polar orthorhombic (Pca21) Hf0.5Zr0.5O2 with Gd on 6.25% of the cation sites, Ge on 3.12% of the cation sites and compensating vacancies on 1.56% of the O sites, stress-free, one quasi-random Zr15Hf14Gd2GeO63 cell, single domain, axis 1 the long one and 3 along the polarization as counted from fluorite by r2SCAN meta-GGA (remark: not checked against measurements; functionals disagree widely) -> piezoelectric constant e33 -0.90 C/m²
glassy Si2N2O, reaction Si-N + CH3OH → Si-OCH3 + H-N of one molecule with one Si-N bond, cleavage of one 1.72 Å bond selected for a low-lying TS, attacked Si coordinated to 1 O and 3 N, departing N to 3 Si at 87° and 122° relative to the cleaved bond by r2SCAN+rVV10 (remark: this method missed its lab check on reaction energies; a learned potential made the glass; the attacked bond doesn't fully break) -> free energy of reaction (each gas at 1 bar, 25 °C) 0.89 eV, free energy of reaction (each gas at 1 bar, 400 °C) 1.66 eV, free energy of reaction (each gas at 1 bar, 900 °C) 2.64 eV
Pd2Al3 (P-3m1), free-standing 0.21 nm thick (11-20) film, 1 atomic layer, 300 K, current along [0001] by PBEsol + non-self-consistent spin-orbit coupling on rescaled r2SCAN geometries (remark: not checked against measurements) -> ballistic conductance per width 3.25 G₀/nm, ballistic conductance per cross-sectional area 1.20 ×10¹⁵ S/m², ratio to the bulk's ballistic conductance per area 2.67, ratio to the bulk's conductivity (at the same constant relaxation time) 2.47
single interstitial Ru atom in a-La2O3, most stable site in each amorphous cell, cell-averaged by DD-PBE0 on r2SCAN geometries (remark: not checked against measurements; a learned potential made the glass) -> transition level above valence band (+4/+3) 1.83 eV
zinc-blende indium monophosphide, H in an interstitial position adjacent to B on the In site, charge +1, atom: P with 1 H at 1.42 Å and 3 In at 2.56 Å, 1.4 Å from the defect by r2SCAN ΔSCF (remark: such values missed their lab check, which had only other elements; one k-point can split like atoms by about 0.3 eV) -> core-level P 2p binding-energy shift (relative to the perfect crystal) 0.68 eV, initial-state part of the P 2p shift (relative to the perfect crystal) 0.41 eV, final-state (screening) part of the P 2p shift (relative to the perfect crystal) 0.27 eV
amorphous In-Ga-Zn oxide (In:Ga:Zn = 3:1:1), O atom (neighbours Ga at 1.86 Å (which has 4 O), Ga at 2.09 Å (4 O), In at 2.17 Å (6 O), In at 2.33 Å (6 O); 2.36 Å from the defect) at an O vacancy (charge 0; the missing O was bonded to 1 In and 2 Ga; nearest metals In at 1.5 Å, Ga at 1.6 Å, Ga at 2.4 Å, Zn at 2.7 Å and In at 3.4 Å) by r2SCAN meta-GGA (remark: such values missed their lab check; a learned potential made the glass) -> quadrupole coupling C_Q of ¹⁷O -2.16 MHz, field-gradient asymmetry η 0.51
a-InGaZnO4 at a low density of 5.53 g/cm³, O atom (neighbours Ga at 1.88 Å (which has 4 O), In at 2.04 Å (4 O), In at 2.07 Å (5 O); 2.35 Å from the defect) at an O vacancy (charge +2; the missing O was bonded to 2 In and 1 Ga; nearest metals In at 2.1 Å, In at 2.5 Å, Ga at 2.6 Å, Ga at 3.2 Å and Zn at 3.6 Å) by LAK with a full core hole on r2SCAN geometries (remark: such values missed their lab check; a learned potential made the glass; includes a lasting rearrangement of the glass) -> shift of the onset of the O K-edge absorption (relative to the same atom without the defect) 0.18 eV, shift of the centroid of the O K-edge absorption (relative to the same atom without the defect) 0.05 eV
Si2H6 adsorbed on hydroxylated β-Ga2O3(010) with 5.8 terminal OH and 5.8 bridging OH per nm², molecular adsorption, coverage 0.73 nm⁻² by r2SCAN+rVV10 -> deformation energy of the surface 0.01 eV, deformation energy of the adsorbate 0.03 eV, interaction energy of the deformed adsorbate and surface -0.54 eV, nonlocal dispersion term of the adsorption energy -0.30 eV
amorphous In-Ga-Zn-O (In:Ga:Zn = 1:4:1), metal with a share of the trapped electrons at interstitial H (charge -1; with two electrons trapped on metals) by r2SCAN meta-GGA (remark: such values missed their lab check, which had only other elements; a learned potential made the glass; some sites may ionize in a larger cell; some sites aren't minima in HSE06; most sites include a lasting rearrangement of the glass; most sites are probably less stable than at charge +1) -> size of the quadrupole coupling C_Q of ¹¹⁵In (mean over the 8 sites where it's bonded to 5 O) 252 MHz
wurtzite beryllium monoxide (No. 186), F on the O site adjacent to F on the O site, q = 0 by r2SCAN meta-GGA (remark: such values missed their lab check) -> initial-state O 1s binding-energy shift from the perfect crystal (one atom 3.9 Å from the defect's centre) -0.28 eV, initial-state O 1s binding-energy shift from the perfect crystal (one atom 4.0 Å from the defect's centre) -0.02 eV
tungsten monocarbide (No. 187), He hopping between interstitial positions, fastest direction: [001] by RPBE + harmonic transition-state theory on rescaled r2SCAN geometries and vibrations (remark: not checked against measurements) -> log10 of the diffusivity in m²/s (100 °C) -18.2, log10 of the diffusivity in m²/s (400 °C) -12.9, log10 of the diffusivity in m²/s (800 °C) -10.4, activation energy of diffusion (Arrhenius slope at 400 °C) 0.88 eV, log10 of the diffusion prefactor D0 in m²/s (400 °C) -6.3
one Hf adatom at the A step of Co(0001), the step with a square microfacet by transition-state theory on RPBE (remark: the same calculation in r2SCAN+rVV10 missed its lab check on barriers; the prefactor is assumed, and may be tenfold off) -> rate per path of descending the step by exchange (25 °C) 3.1e+07 s⁻¹, rate per path of descending the step by exchange (100 °C) 2.7e+08 s⁻¹, rate per path of descending the step by exchange (250 °C) 3.2e+09 s⁻¹, rate per path of descending the step by exchange (400 °C) 1.3e+10 s⁻¹
oxidative attack of H2O2 together with HF on the Si–Si bond of the silicon model cluster SiH(SiH3)F-SiH3 in water, 3 additional explicit water molecules, 1 M preassociated etchant, stepwise oxidation by PBE0-D3(BJ)/SMD//B3LYP-D4 (remark: this method missed its lab check; a structure keeps a stray imaginary mode) -> Gibbs energy of the reactant complex relative to the separated reactants (25 °C) 22.1 kJ/mol
V_O–2H complex near the interface of a-Al2O3 on a-InGa3Zn2O8, 0.7 Å into the a-Al2O3 from interface 1 by HISS (remark: one site in one model; includes a wider rearrangement of the stack; an unsure charge correction; a lower structure may be missing; not checked against measurements) -> binding energy (positive if bound) relative to 2 free H atoms (charge +2 before and after) 3.66 eV
amorphous Ga-Zn oxide (Ga:Zn = 1:1), defect-free, quenched sample 7 by r2SCAN ΔSCF (remark: such values missed their lab check; a learned potential made the glass) -> change in the mean binding-energy difference O 1s less Ga 2p (relative to crystalline β-Ga2O3) -0.12 eV, change in the mean binding-energy difference O 1s less Zn 2p (relative to crystalline ZnO) -0.28 eV
acetylacetone (enol) adsorbed on bare Si(111), with adatoms and rest atoms (2×2), molecular adsorption, coverage 0.65 nm⁻² by r2SCAN+rVV10 (remark: this method missed its lab check; at best metastable, as a reacted form is lower in r2SCAN+rVV10) -> adsorption energy (negative if bound) -1.96 eV
AlN(10-10), with one NH2 on each top Al and one H on each top N, reaction N-AlMe2* + H → N-AlMe(CH2)* + H2 (hydrogen abstraction by a radical; following N-H* + AlMe3 → N-AlMe2* + CH4; the grafted Al is bonded to one N and one NH2 of the surface), 0.93 nm² cell by transition-state theory on rev-vdW-DF2//r2SCAN+rVV10 (remark: not checked against measurements) -> log10 of the rate constant of crossing the barrier in s⁻¹ (from the adsorbed state, 100 °C) 10.7, log10 of the rate constant of crossing the barrier in s⁻¹ (from the adsorbed state, 200 °C) 11.3, log10 of the rate constant of crossing the barrier in s⁻¹ (from the adsorbed state, 300 °C) 11.6, log10 of the rate constant of crossing the barrier in s⁻¹ (from the adsorbed state, 400 °C) 11.9
a 4-atom Re cluster on bare β-Mo2N(001), lowest flat-lying form by DFT (PBEsol) -> shortest Re-Re distance within the cluster 2.41 Å, shortest distance to a surface N atom 2.01 Å, net Bader charge on the cluster -0.35 e, net Hirshfeld spin moment on the cluster 0.0 μB, adhesion energy against the free cluster frozen in this shape (positive if bound) 13.55 eV
amorphous In-Ga-Zn oxide (In:Ga:Zn = 3:2:1), In atom (bonded to 6 O; 3.39 Å from the defect) at interstitial H (charge -1; as H on metal; nearest metals Ga at 1.6 Å, Zn at 1.8 Å, Ga at 2.9 Å, Ga at 3.2 Å and In at 3.4 Å) by r2SCAN meta-GGA (remark: such values missed their lab check, which had only other elements; a learned potential made the glass; usually not the lowest form at this charge) -> quadrupole coupling C_Q of ¹¹⁵In 143 MHz, field-gradient asymmetry η 0.73
wet-etch step in which aqueous F⁻ breaks the Si-O bond of the SiGe cluster model SiH(GeH3)2-OH, associative pathway, 3 additional explicit waters, etchant concentration 1 mol/L by LC-ωPBE-D3(BJ)/SMD//B3LYP-D4 (remark: this method missed its lab check; in ωB97M-V/SMD it lies below a neighboring minimum, so is no barrier from that side) -> Gibbs energy of the second transition state relative to the separated reactants (Si-O breaks and 2 H transfers, 25 °C) 91.8 kJ/mol
amorphous In-Ga-Zn oxide (In:Ga:Zn = 2:3:1), O atom (bonded to 1 In and 3 Ga; 3.05 Å from the defect) at interstitial H (charge +1; as a hydroxyl; nearest metals Ga at 2.5 Å, In at 2.6 Å, Ga at 2.7 Å, In at 2.9 Å and Ga at 2.9 Å) by r2SCAN meta-GGA (remark: such values missed their lab check; a learned potential made the glass) -> quadrupole coupling C_Q of ¹⁷O 4.66 MHz, field-gradient asymmetry η 0.04
O vacancy near the interface of an amorphous HfO2 layer on a WS2 monolayer, distance to interface 2 = 4.3 Å, in a-HfO2, Hf coordination number 4 by HISS (remark: one site in one model; one charge is only metastable; includes a wider rearrangement of the stack; not converged with the cell's size; a lower structure may be missing; the same calculation in HSE06 missed its lab check) -> transition level above valence band of monolayer WS2 (+2/+1) 3.23 eV, transition level above valence band of monolayer WS2 (+2/0) 3.02 eV
a bilayer of ZrSSe (Se-Zr-S from the bottom) on ZrS2 with its upper layer shifted 1/6 of the cell's long diagonal from AbC CbA stacking, sites lettered from the bottom, anions in capitals, strained to a common lattice, AbC AcB is at 1/3 by r2SCAN+rVV10 (remark: not checked against measurements) -> energy relative to AbC AcB stacking 39.52 meV per unit cell, interlayer spacing between the facing atomic planes 3.406 Å, electrostatic potential step (vacuum above minus below) 84.4 mV
m-ZrO2 (P21/c) with 3.12% N and 3.12% H on the anion sublattice, Zr32O60N2H2 periodic cell, no epitaxial constraint, relaxed lattice by DFT (PBEsol) (remark: not checked against measurements) -> energy relative to the polar Pca21 phase -63.0 meV per formula unit
W2C (P-31m), dissolved Mn, rich limits set by the pure elements or spontaneous vacancies, ignoring other compounds by RPBE on r2SCAN geometries (remark: the same calculation in r2SCAN missed its lab check; this route is in doubt) -> equilibrium activation energy of diffusion by W vacancies, from its most stable site (W-rich) 3.89 eV, equilibrium activation energy of diffusion by W vacancies, from its most stable site (C-rich) 3.84 eV
the reaction Rh(EtCp)(chd)* → Rh(EtCp)* + chd* on Rh(111) precovered with 1.3 (EtCp) per nm², 1.57 nm² cell, chd: 1,3-cyclohexadiene by harmonic transition-state theory on RPBE//rev-vdW-DF2 (remark: a lower path may have been missed; only an estimate, as no saddle converged; may be too fast, as any rise to the separated fragments isn't counted) -> log10 of the reaction probability per collision from the gas (300 °C, if the layer doesn't block it) -43.8
Si0.5Ge0.5(100)-p(2×2) buckled dimers + 6.5 O/nm² (adsorbed on the bare surface), removal of one surface atom as Ge(g), 1.23 nm^2 surface supercell by rev-vdW-DF2//r2SCAN+rVV10 (remark: not checked against measurements; a rebuilt layer, which a real surface needn't reach; an upper bound; one random arrangement of the alloy) -> removal energy (at the easiest site found, with any ligands taken from the surface) 5.26 eV
Ir at the Σ9 (114)[1-10] symmetric tilt grain boundary in bcc Mo, most stable site, one solute atom per 0.84 nm² by r2SCAN meta-GGA -> shortest Ir-Mo distance from the solute 2.52 Å, Bader charge of the Ir solute -1.54 e, Voronoi volume of the Ir solute 14.8 Å³
NbN (P-6m2), Cr migration by the vacancy mechanism, on Nb's site, paired with a vacancy of Nb by optB86b-vdW on r2SCAN geometries (remark: not checked against measurements) -> solute-vacancy binding energy (positive if they attract) -0.19 eV
single interstitial Ni atom in a-AlN, charge state +1, averaged over cells by r2SCAN+rVV10 on r2SCAN geometries (remark: not checked against measurements; a learned potential made the glass; a lower path may be missing) -> barrier to migrate 10 Å from its lowest site 2.54 eV
CF2/GaAs(100)(2×2) with As–S dimer termination, molecular adsorption, coverage 0.78 nm⁻² by rev-vdW-DF2//r2SCAN+rVV10 (remark: not checked against measurements; at best metastable, as a reacted form is lower in r2SCAN+rVV10; a bond of the surface opens) -> adsorption energy (negative if bound) -1.49 eV
SiClF* → SiCl* + F* on Si-terminated ZrSi2(021) (c < a < b) by optB88-vdW//rev-vdW-DF2 (remark: the same calculation in rev-vdW-DF2 missed its lab check) -> activation barrier from the adsorbed reactant 0.62 eV